Computed values

MgIn$_2$CdCl$_6$ (space group R3) was studied in DFT (PBEsol), where its bulk modulus equals 30 GPa.